First-principles data

Formula & Case & Functional & Remark & Segregation energy from a substitutional site in bulk Cu (negative if bound) [eV] \\
\hline
tantalum at the Σ9 (221)[1-10] symmetric tilt grain boundary in fcc copper & substitutional at a Cu site 0.5 Å from the GB plane, one solute per 0.77 nm² & r2SCAN & this method missed its lab check & 0.22 \\